First-principles data

YMgCuP<sub>2</sub> (space group No. 156) by r2SCAN shifted to the HSE06 gap -> theoretical onset above band gap 1.37 eV, onset of direct absorption at 10 per μm 2.20 eV, direct absorption at 589 nm 0.40 per μm, efficiency of an ideal solar cell 0.5 μm thick by direct absorption 5.1 %
AuGaSi (space group No. 12) by DFT (r2SCAN) -> electrons per atom (filled shells, Au 5d) 9.5, band centre from the Fermi level (filled shells, Au 5d) -5.70 eV, electrons per atom (filled shells, Ga 4s) 1.3, band centre from the Fermi level (filled shells, Ga 4s) -6.09 eV, electrons per atom (filled shells, Ga 4p) 2.1, band centre from the Fermi level (filled shells, Ga 4p) -4.21 eV
C<sub>14</sub>H<sub>11</sub>N<sub>3</sub>S<sub>2</sub> (space group No. 2) by r2SCAN+rVV10 -> elastic constant (C44) 8.4 GPa, elastic constant (C55) 2.0 GPa, elastic constant (C66) 7.7 GPa, elastic constant (C14) -1.4 GPa, elastic constant (C15) 0.8 GPa, elastic constant (C16) -0.6 GPa
RbAg<sub>2</sub>F<sub>3</sub> (space group No. 59) by DFT (r2SCAN) -> electron mass (along b) 0.46 m_e, electron mass (along c) 0.48 m_e, electron mass (along a) 0.61 m_e